{"compound": "C7H8O", "space_group": "P21", "method": "hybrid DFT (HSE06)", "computed bandgap [eV]": 4.88}
{"compound": "Na3Ag3Sb2", "space_group": "R-3m", "method": "hybrid DFT (HSE06)", "computed bandgap [eV]": 0.65}
{"compound": "Ti6InSb2", "space_group": "P-62m", "method": "DFT (r2SCAN)", "computed bandgap [eV]": 0.00}
{"compound": "C34H22N4O8", "space_group": "P-1", "method": "hybrid DFT (HSE06)", "computed bandgap [eV]": 3.45}
{"compound": "BaMgGeS4", "space_group": "Fdd2", "method": "hybrid DFT (HSE06)", "computed bandgap [eV]": 3.88}
{"compound": "Ca6AlCr3Si6O24", "space_group": "C2/c", "method": "hybrid DFT (HSE06)", "computed bandgap [eV]": 5.35}
{"compound": "TlMnGe2Cl8", "space_group": "P-1", "method": "hybrid DFT (HSE06)", "computed bandgap [eV]": 1.57}
{"compound": "Na4Au2BiAs", "space_group": "Amm2", "method": "hybrid DFT (HSE06)", "computed bandgap [eV]": 0.72}
{"compound": "C17H14N2O3", "space_group": "P-1", "method": "hybrid DFT (HSE06)", "computed bandgap [eV]": 2.94}
{"compound": "La2Pd2AsPO2", "space_group": "P4mm", "method": "hybrid DFT (HSE06)", "computed bandgap [eV]": 0.00}
{"compound": "TmZnAl", "space_group": "P63/mmc", "method": "DFT (r2SCAN)", "remark": "4f levels left out", "computed bandgap [eV]": 0.00}
{"compound": "BaEuAg2Se2F2", "space_group": "P4mm", "method": "hybrid DFT (HSE06)", "computed bandgap [eV]": 1.45}
{"compound": "Sc5NS4", "space_group": "I4/m", "method": "hybrid DFT (HSE06)", "computed bandgap [eV]": 0.00}
{"compound": "InGa2Sn", "space_group": "P4/mmm", "method": "DFT (r2SCAN)", "computed bandgap [eV]": 0.00}
{"compound": "C3H5F5N2O2V2", "space_group": "P21", "method": "r2SCAN+rVV10", "computed bandgap [eV]": 2.01}
{"compound": "K4CuV5O15Cl", "space_group": "P4", "method": "hybrid DFT (HSE06)", "computed bandgap [eV]": 2.31}
{"compound": "Cs4NaPa3Se8", "space_group": "R-3m", "method": "r2SCAN+rVV10", "computed bandgap [eV]": 0.17}
{"compound": "Dy2O2(SO4)", "space_group": "C2/c", "method": "hybrid DFT (HSE06)", "remark": "4f levels left out", "computed bandgap [eV]": 7.09}
{"compound": "LaMoB4", "space_group": "Pbam", "method": "hybrid DFT (HSE06)", "computed bandgap [eV]": 0.47}
{"compound": "Al2CrO5", "space_group": "Cmcm", "method": "r2SCAN+U", "computed bandgap [eV]": 1.08}
{"compound": "Rb3Li2CuF9", "space_group": "P-3m1", "method": "DFT (r2SCAN)", "computed bandgap [eV]": 0.00}
{"compound": "CaMoO3", "space_group": "C2/c", "method": "hybrid DFT (HSE06)", "computed bandgap [eV]": 1.33}
{"compound": "Ti6NbGa5", "space_group": "Immm", "method": "DFT (r2SCAN)", "computed bandgap [eV]": 0.00}
{"compound": "Ca3V5O12", "space_group": "C2/c", "method": "hybrid DFT (HSE06)", "computed bandgap [eV]": 2.11}